First-principles data

| Compound | Space group | Case | experiment | Theory | Remark | Result |
|---|---|---|---|---|---|---|
| CdGa<sub>2</sub>S<sub>4</sub> (cadmium thiogallate) | Fd-3m, no. 227 | - | - | PET-OMat-S (machine-learned potential) | - | lowest optical phonon frequency at Γ (imaginary shown as negative) 67.13 cm⁻¹ |
| Cd<sub>5</sub>SeTe<sub>4</sub> | I4/mmm, no. 139 | - | - | PET-OMAD-S (machine-learned potential) | - | formation energy -0.29 eV atom⁻¹ |
| Li<sub>5</sub>CoMn<sub>2</sub>O<sub>8</sub> | C2, no. 5 | - | - | PBE+U | - | total magnetic moment per atom 0.38 μB per atom |
| BiSbSe<sub>2</sub>Te | - | sheet | - | r2SCAN+D4 | - | IP 5.73 eV |
| HgH<sub>2</sub> (mercury dihydride) | P4<sub>2</sub>/mnm, no. 136 | - | - | PET-MAD-S 1.6 (machine-learned potential) | - | mean atomic volume 15.6 Å³/atom |
| InGaSe<sub>3</sub> | - | sheet, +2% uniaxial strain in its plane, at right angles to a shortest lattice vector, other dimensions held | - | DFT (PBEsol) | doubtful | CBM depth below vacuum 5.80 eV |
| Rb4GaTaF12 | P-3m1 | - | - | DFT (PBEsol) | - | volumetric mass density 4.282 g/cm^3; average nearest-neighbour interatomic distance 2.098 angstrom; lattice parameter a 5.953 angstrom; c-axis lattice parameter 10.37 angstrom; Ta-site bond length averaged over the 6 nearest neighbours 1.909 angstrom |
| MgLaNi2S6 | Fm-3m | - | - | PET-OMat-S (machine-learned potential) | without LO-TO splitting | highest Γ-point phonon frequency 394 cm⁻¹ |
| Hf3SnO8 | P-4m2 | at 6 GPa | - | PET-OMat-S (machine-learned potential) | - | mean atomic volume 11.1 Å³/atom |
| high-temperature clinoenstatite (magnesium metasilicate) | - | - | - | LAK | - | hole eff. mass (directional harmonic avg.) 3.485 m_e |
| In<sub>3</sub>GaO<sub>6</sub> | R3, no. 146 | +1% biaxial strain in the (0001) plane | - | MACE-MPA-0 (machine-learned potential) | - | mean atomic volume 12.5 Å³/atom |
| Mg4GeSiO8 | P3m1 | +3% biaxial strain in the (0001) plane | - | DFT (PBE) | - | E(ε) − E(0) 11.63 meV atom⁻¹; average in-plane stress (σ<sub>xx</sub> + σ<sub>yy</sub>)/2 (tensile > 0) 5.621 GPa |
| MgLu2Se4 | Fd-3m | - | - | AM05 | - | theoretical band gap 1.41 eV |
| GeSi<sub>5</sub>N<sub>8</sub> | I-4, no. 82 | - | - | DFT (r2SCAN) | - | average electronic part of the relative permittivity 4.486; directionally averaged long-wavelength refractive index 2.118; signed birefringence (n<sub>ε</sub> − n<sub>ω</sub>) 0.002 |
| Ag<sub>2</sub>PdAl | P3m1, no. 156 | at 2.5 GPa | - | DFT (r2SCAN) | - | mean atomic volume 15.8 Å³/atom |
| simple cubic germanium | Pm-3m, no. 221 | - | Ge (Fd-3m): shear modulus 55 GPa (polycrystal, 298 K), Young's modulus 128 GPa | PET-MAD-S 1.6 (machine-learned potential) | - | Voigt–Reuss–Hill shear modulus 37.67 GPa; Young's modulus (Voigt–Reuss–Hill average) 96.12 GPa; single-crystal elastic constant C11 164.0 GPa; single-crystal elastic constant C12 25.19 GPa; single-crystal elastic constant C44 24.39 GPa |